Computed values

O replacing a dangling-bond As atom whose three back-bonds go to Ga, near the HfO2/GaAs(110) interface, GaAs side of interface 2, the lower (110) face of GaAs against HfO2, 1.1 Å in by HSE06 (remark: one site in one model; includes a wider rearrangement of the stack; not checked against measurements) → passivation reaction energy (negative if exothermic) exchanging atoms with O2 molecules and grey As (Fermi level at mid-gap of GaAs) -2.26 eV